* IrCoV₂Si₂ (space group Pm): DFT-r2SCAN nearest-neighbour V–Co distance 2.29 Å, nearest-neighbour Co–Si distance 2.32 Å, nearest-neighbour Ir–Si distance 2.43 Å, nearest-neighbour V–Ir distance 2.43 Å
* InBiNa₂Cl₆ (space group R3): r2SCAN+rVV10 nearest-neighbour Bi–Cl distance 2.69 Å, nearest-neighbour Na–Cl distance 2.74 Å, nearest-neighbour In–Cl distance 3.09 Å
* MgMnB14 (space group Imma): DFT-r2SCAN shortest B–B bond length 1.74 Å, nearest-neighbour Mn–B distance 2.15 Å, nearest-neighbour Mg–B distance 2.36 Å
* PuNiLaS₄ (space group P2₁/m): DFT-r2SCAN nearest-neighbour Ni–S distance 2.18 Å, nearest-neighbour Pu–S distance 2.78 Å, nearest-neighbour La–S distance 2.86 Å
* TlMnCrO6 (space group C2): r2SCAN+U nearest-neighbour Cr–O distance 1.83 Å, nearest-neighbour Mn–O distance 1.87 Å, nearest-neighbour Tl–O distance 2.22 Å
* NaNpO₄H₂ (space group P2₁2₁2₁): DFT-r2SCAN nearest-neighbour O–H distance 0.97 Å, nearest-neighbour Np–O distance 1.87 Å, nearest-neighbour Na–O distance 2.32 Å
* CrAgTl₂Br₆ (space group P2₁/c): r2SCAN+U+rVV10 nearest-neighbour Cr–Br distance 2.53 Å, nearest-neighbour Ag–Br distance 2.78 Å, nearest-neighbour Tl–Br distance 3.29 Å
* Sc2Pt2In3Al (space group Cm): DFT-r2SCAN nearest-neighbour Pt–Al distance 2.51 Å, nearest-neighbour Pt–In distance 2.71 Å, nearest-neighbour Sc–Pt distance 2.77 Å
* MgZn2-type Re₂Tm: DFT-r2SCAN shortest Re–Re bond length 2.61 Å, nearest-neighbour Tm–Re distance 3.11 Å
* Ga₁₂IrLa₂ (space group P4/nbm): DFT-r2SCAN shortest Ga–Ga bond length 2.46 Å, nearest-neighbour Ir–Ga distance 2.54 Å, nearest-neighbour La–Ga distance 3.19 Å
* CuCo₄Ti (space group F4̄3m): DFT-r2SCAN shortest Co–Co bond length 2.33 Å, nearest-neighbour Co–Cu distance 2.74 Å, nearest-neighbour Ti–Co distance 2.74 Å
* NbCd3 (space group Pm-3m): DFT-r2SCAN nearest-neighbour Nb–Cd distance 3.02 Å